Simulation summary

Compound	Space group	Method	Remark	Formation energy from the elements [eV/atom]
B2NAs	P3m1	LDA	doubtful: it includes the strain energy of another functional's geometry	0.2
CdTi4P4S	I4/mmm	MACE-MPA-0 (machine-learned potential)	-	-0.7
GeSiO4	P21	SCAN	doubtful: it includes the strain energy of another functional's geometry	-2.4
AgCo3	Pmmm, orthorhombic	r²SCAN	doubtful: it includes the strain energy of another functional's geometry	0.3
Nb2TiVO8	Cmm2, orthorhombic	PBEsol	-	-2.7
ScNbIr6B	F-43m, cubic	PBE	-	-0.7
MnGeSb2TeSe4	Cm	revTPSS	doubtful: it includes the strain energy of another functional's geometry	-0.2
SiSn	R3m, rhombohedral	SevenNet-0 (machine-learned potential)	-	0.2
V10BSi6	P-31m	PBE	-	-0.6
CaGa2As2	P21/c	PBEsol	-	-0.6
Cr3Mn3Pt2	P-6m2, hexagonal	MACE-MPA-0 (machine-learned potential)	-	-0.2
SnSi4C3Ge2	R3m, rhombohedral	rev-vdW-DF2	-	0.1